First-principles data

| formula | system | theory | remark | result |
|---|---|---|---|---|
| SiO2/Si0.5Ge0.5(001) interface with the Si0.5Ge0.5 strained to Si | Si dangling bond (backed by two Si and one Ge, a centre of the Pb family) near the interface, 0.9 Å into the Si0.5Ge0.5 from interface 1, total charge 0, reaction: Si• + HCl → Si-Cl + H | RPBE | one path at one site in one model; a route with other bond changes is lower; the released atom ends up bonded, not free; the products have a lower arrangement; not checked against measurements | E_TS − E_FS 0.95 eV |
| dimer-reconstructed diamond(100)-(2×1) capped with one H per dimer atom | etch step (*C)2(*CH)CH + HCl(g) → (*C)2CHCl + *CH2 (HCl breaking the C-C dimer bond), periodic slab with a lateral area of 1.01 nm² | HSE06-D3(BJ)//r2SCAN+rVV10 with a ωB97M-V cluster correction | r2SCAN+rVV10 missed its lab check on barriers; a higher saddle may lie on the way; the saddle covers only a later part of the step; the saddle covers only part of the step | E_a (reverse) 0.70 eV |
| regular oxygen atom near the interface of SiO2 on silicon(110) | 0.7 Å into the amorphous SiO2 from interface 1, total charge +1, reaction: H in a bond of the channel → H on the interface's O | r2SCAN meta-GGA | one path at one site in one model; not checked against measurements | E_TS − E_FS 1.33 eV |
| amorphous HfO2 surface with an F coverage of 6.7 nm⁻² | etch step *HfF4 + HCl(g) → *HfF4-Cl + H (on 1 O), where Cl is shared with Hf (HCl splitting its H-Cl bond), initial bond lengths at one Hf site: Hf–O 1.96, 2.03, 2.03 Å, Hf–F 2.16, 2.18, 2.25, 2.43 Å, cell area 1.19 nm² | HSE06-D3(BJ)//r2SCAN+rVV10 | not checked against measurements; a barrierless path may exist; a higher saddle may lie on the way; one patch of a glass that a learned potential made; one site of one small amorphous model; other bonds change too; the product isn't quite the equation's; the saddle covers only a later part of the step; the saddle covers only part of the step; the saddle may be that of another motion; the surface is metastable, as it has a lower form | E_b,rev 0.58 eV |